Calculated properties

| Compound | Case | Theory | Remark | Result |
|---|---|---|---|---|
| lone Na atom on free-standing graphene with a 4-vacancy cluster comprising one C site and its three adjacent sites | - | HSE06+rVV10 on r2SCAN+rVV10 geometries | not checked against measurements; leaving the opening costs more | activation energy for penetration of the sheet from the site where it lands 0.80 eV |
| ethylbenzene adlayer on Mo(321) | 1.67 nm² cell, PhEt: ethylbenzene | rev-vdW-DF2 | a forced packing, past saturation | Φ(θ = 3.0 nm⁻²) 3.06 eV; mean Bader charge per adsorbate at 3.0 per nm² -0.90 e |
| amorphous Si3N4 surface with 4.3 NH2 nm⁻² and 4.3 NH nm⁻² | reaction N-H* + Mo(NtBu)2(NMe2)2 → N-Mo(NtBu)(NHtBu)(NMe2)2* (Mo(NtBu)2(NMe2)2 = bis(tert-butylimido)bis(dimethylamido)molybdenum), 2.33 nm² cell | rev-vdW-DF2//r2SCAN+rVV10 | r2SCAN+rVV10 missed its lab check on barriers; a lower path may exist; its edge-sharing tetrahedra may be unusually reactive; one patch of a glass that a learned potential made; the slab has a lower form | activation barrier from the adsorbed state 1.44 eV; transition-state energy relative to the separated reactants 0.51 eV |
| CH2NH* dissociation to CH2N* + H* at the (111) surface of platinum | - | rev-vdW-DF2 | - | nitrogen-hydrogen distance in the activated complex (bond being broken) 1.54 Å; TS imaginary mode frequency with a frozen slab (absolute value) 1083 cm⁻¹; Q_ads^TS (Bader, net) -0.13 e; ΔE_ZPE‡ for the forward reaction -0.19 eV |
| W-for-Al substitution at the Σ5 (310)[001] symmetric tilt grain boundary in RuAl of CsCl type | one solute atom per 0.84 nm² | RPBE | not checked against measurements | solute segregation energy to the energetically preferred site from a substitutional site in bulk RuAl (negative if bound) 0.40 eV |
| amorphous SiO2 film surface with an areal OH density of 4.1/nm² | HfCl4 adsorbed on a full inhibitor layer of HCOOH (bound by HCOOH + OH* → CHO2* + H2O; 4.1 per nm²), less one molecule per cell,, 1.45 nm² cell, gas at 10 Pa | transition-state theory on r2SCAN+rVV10 | not checked against measurements; one patch of a glass that a learned potential made; the slab has a lower form; with estimated vibrations | log₁₀ of the equilibrium fractional surface coverage of the undissociated molecule at 250 °C, reactions excluded -2.2 |
| aluminum nitride AlN | point defect Ni_Al, neutral, 3 unpaired electrons, 1e20 defects/cm³ | HSE06 (partly with r2SCAN force constants) + T-matrix and Boltzmann transport | the same calculation in r2SCAN missed its lab check; leaves out scattering by the defect's spin or reorientation | lattice thermal conductivity perpendicular to the c axis at 300 K 190 W/mK; κ_ph(300 K) along c 184 W/mK |
| thermal ALD of Ir on Ir(111) using sequential pulses of Ir(C2H4)2(acac), O2 and H2 | doses: 10 Pa for 2 s then 100 Pa for 10 s then 100 Pa for 10 s, with 5 s purges, acac: acetylacetonate | a mean-field microkinetic model on rev-vdW-DF2 (worse than guessing on published processes) | this model missed its lab check; the model has no sink for the precursor's carbon, so any that stays limits growth; no sign that the precursor is stable; the precursor may go on decomposing, so the real window may end far lower; the film may be impure; near this end, the outcome rests on a by-product's vapour pressure, which is very unsure | T_max of the ALD window (temperature scan from 50 to 400 °C) 350 °C |
| non-crystalline In–Ga–Zn oxide with [In]:[Ga]:[Zn] = 4:2:3 | O atom (bonded to 3 In and 1 Ga; 3.95 Å from the defect) at interstitial H (charge -1; as a hydroxyl; nearest metals Zn at 2.6 Å, In at 2.6 Å, In at 2.7 Å, Ga at 2.8 Å and Ga at 3.1 Å) | r²SCAN | not checked against measurements; a learned potential made the glass; it may ionize in a larger cell; metals trap two of the electrons, and in HSE06 such forms are almost never as stable as charge +1; without the cell's charged background, about 0.2 eV higher per unit of positive charge; with the core hole its sign may differ | initial-state oxygen 1s core-electron binding energy minus its mean value in the film without defects -0.21 eV; initial-state O 1s core-level shift (CLS) from the same atom's binding energy in the pristine structure -0.03 eV |
| amorphous In-Ga-Zn oxide (In:Ga:Zn = 5:1:6) | H atom (neighbours Zn at 1.67 Å (which has 3 O), In at 1.84 Å (5 O); nearest O at 2.46 and 2.65 Å) at an O vacancy holding one H (charge -1; as H on metal; the missing O was bonded to 1 In and 3 Zn; nearest metals Zn at 1.6 Å, Zn at 1.8 Å, In at 2.0 Å, Zn at 2.2 Å and Zn at 3.1 Å) | LAK on r2SCAN geometries | such values missed their lab check, which had only other elements; a learned potential made the glass; it may ionize in a larger cell; metals trap two of the electrons, and in HSE06 such forms are almost never as stable as charge +1 | ²H quadrupolar coupling constant (C_Q) 0.078 MHz; quadrupolar asymmetry 0.22 |
| gas-phase decomposition of the Ir(CO)(NO)⁻ anion to NO⁻ and neutral Ir(CO) | - | ωB97M-V//ωB97X-D3(BJ) | not checked against measurements; unsure, as CCSD(T) disagrees; the double hybrid and the other functionals disagree; spin-contaminated | 0 K dissociation energy 3.46 eV |
| OH-terminated m-HfO2(-111) (terminal OH: 2.3 nm⁻², bridging OH: 2.3 nm⁻²) | surface Hf atom (bonded to 6 O, and to O of the adsorbate; 1.8 Å below the adsorbate-free surface's top heavy atom; one of 2 alike) beside reacted tBuCOOH (split into C5H9O2 (on Hf) and H (on O)), coverage 0.76 per nm² | PBEsol ΔSCF on r2SCAN+rVV10 geometries | its lab check passed, but had no case like this; other products may be lower; less sure for a transition metal in a compound | Hf 4f7/2 binding energy shift relative to the substrate peak 0.10 eV |
| a free-standing (111) film of 5 cation layers cut from monoclinic (P21/c) ZrO2 | with 1 HF taken up on each face per 49 Å² cell | r2SCAN+rVV10 | not checked against measurements | average bond length in cation layer 1 from the surface (averaged over both surfaces) 2.120 Å; average bond length in cation layer 2 from the surface (averaged over both surfaces) 2.137 Å; average bond length in cation layer 3 from the surface (averaged over both surfaces) 2.141 Å |
| bare amorphous InGaZnO4 | O atom (bonded to C, and to Zn of the surface) of intact adsorbed HCOOH, coverage 0.86 per nm² | PBEsol ΔSCF on r2SCAN+rVV10 geometries | not checked against measurements; one small patch, and a learned potential made the glass; at best metastable, as a reacted form is lower; less sure, as electrons probably drifted into a level that the hole pulls down | O 1s CLS vs. C-bonded O in gas-phase HCOOH -0.07 eV |
| clean 2×1-reconstructed Si(001) | reaction SiH3Cl(g) → SiH2Cl* + H* (dissociative adsorption) at facing atoms of two dimer rows (bare Si and bare Si), 2.36 nm² cell | transition-state theory on RPBE//r2SCAN+rVV10 | r2SCAN+rVV10 missed its lab check on barriers | log10(r/s⁻¹) per free site from the gas at 1 Torr and 400 °C -1.3; log10(r/s⁻¹) per free site from the gas at 1 Torr and 600 °C -0.6; log10(r/s⁻¹) per free site from the gas at 1 Torr and 800 °C -0.1; log10(r/s⁻¹) per free site from the gas at 1 Torr and 1000 °C 0.3 |
| loss of Cl⁻ from AlCl(OH2) on gas-phase electron attachment to leave neutral Al(OH2) | - | r2SCAN-D4//ωB97X-D3(BJ) | not checked against measurements; a structure keeps a stray imaginary mode | thermochemical onset at 0 K 1.55 eV |